Task: estimate the r2SCAN meta-GGA result for TmLuO2(O2) in P21/m, monoclinic (remark: 4f moments left out).
Answer: net magnetic moment 0.00 μB/atom

Q: What does r2SCAN meta-GGA give for Ca12Hf5GeO24 in P2/m?
A: The net magnetic moment is 0.00 μB/atom.

Task: estimate the vdW-DF-cx result for Ta(SeO3)F3 in P3, trigonal.
Answer: net magnetic moment 0.00 μB/atom

Q: What does r2SCAN meta-GGA give for Sc3Al in P4/mmm, tetragonal?
A: The net magnetic moment is 0.00 μB/atom.

Task: estimate the HSE06 hybrid DFT result for AcWN3 in Pca21.
Answer: net magnetic moment 0.00 μB/atom

Task: estimate the r2SCAN meta-GGA result for RhBe2Al in Fm-3m.
Answer: net magnetic moment 0.00 μB/atom

Q: What does r2SCAN+U give for NaLa2FeO6 in P21/c, monoclinic?
A: The net magnetic moment is 0.00 μB/atom.

Task: estimate the r2SCAN meta-GGA result for CsTa3Se6 in P-62m.
Answer: net magnetic moment 0.00 μB/atom

Q: What does r2SCAN meta-GGA give for Ir3Pt2Pb2Sn4 in P-3m1, trigonal?
A: The net magnetic moment is 0.00 μB/atom.

Task: estimate the r2SCAN meta-GGA result for Ba2BiSbO6 in C2/m.
Answer: net magnetic moment 0.00 μB/atom

Task: estimate the r2SCAN meta-GGA result for Ti2Ta2Nb3B4C4 in Immm, orthorhombic.
Answer: net magnetic moment 0.00 μB/atom

Task: estimate the DFT (PBEsol) result for ReRuAlSi2 in I4mm.
Answer: net magnetic moment 0.00 μB/atom

Task: estimate the DFT (PBEsol) result for InAlO3 in C2/m, monoclinic.
Answer: net magnetic moment 0.00 μB/atom

Q: What does r2SCAN meta-GGA give for MnFeAs in F-43m?
A: The net magnetic moment is 0.67 μB/atom.

Q: What does r2SCAN meta-GGA give for perovskite-type YRh3B in Pm-3m (remark: the magnetic order is undecided)?
A: The net magnetic moment is 0.11 μB/atom.

Q: What does r2SCAN+rVV10 give for Mg3Zn11O14 in Cm, monoclinic?
A: The net magnetic moment is 0.00 μB/atom.